| compound | case | functional | remark | result |
|---|---|---|---|---|
| slab model of the monoclinic Hf0.5Zr0.5O2 (100) surface (P21/c, free-standing, 6 cation layers) | clean (2×1) slab, Hf planes alternating with Zr planes | r²SCAN+rVV10 | this method missed its lab check | interlayer relaxation between cation layers 1 and 2 relative to the bulk (numbered from the surface, averaged over both faces) -2.1 %; interlayer relaxation between cation layers 2 and 3 relative to the bulk (numbered from the surface, averaged over both faces) 0.2 %; interlayer relaxation between cation layers 3 and 4 relative to the bulk (numbered from the surface, averaged over both faces) -0.3 % |
| free-standing (101) slab of tetragonal (P42/nmc) ZrO2 with 3 cation layers | Miller indices refer to a 3.6 × 3.6 × 5.2 Å cell, 4 O per 45 Å² cell on each surface replaced by 2 F each | r²SCAN+rVV10 | not checked against measurements; it may have no barrier to the lower form; only metastable | interlayer relaxation between cation layers 1 and 2 relative to the bulk (numbered from the surface, averaged over both faces) 0.7 % |
| slab model of the monoclinic HfO2 (110) surface (P21/c, free-standing, 8 cation layers) | 5 H2O(ads) per side per cell, cell area 38 Å² | r²SCAN+rVV10 | not checked against measurements | interlayer relaxation between cation layers 1 and 2 relative to the bulk (numbered from the surface, averaged over both faces) 1.9 %; interlayer relaxation between cation layers 2 and 3 relative to the bulk (numbered from the surface, averaged over both faces) -1.2 %; interlayer relaxation between cation layers 3 and 4 relative to the bulk (numbered from the surface, averaged over both faces) 1.4 %; interlayer relaxation between cation layers 4 and 5 relative to the bulk (numbered from the surface, averaged over both faces) -0.6 % |